Calculations on triclinic SrLaTa2O3N3 [P1, triclinic] with r²SCAN+rVV10 yield a density of 8.60 g/cm³, a formation energy with respect to competing phases of 44 meV/atom and a cohesive energy E_c of 7.06 eV/atom.
With r²SCANh, we obtain for tetragonal In2AsS [P4/mmm, tetragonal] a density of 6.29 g/cm³ and a formation energy with respect to competing phases of 140 meV/atom.